Simulation summary

| crystal | functional | energy from the start [eV] |
|---|---|---|
| Si: the Si(001) surface with 3 Cl, 1 P and 1 Si added, structure a7e8aa | PBEsol | -1.70 |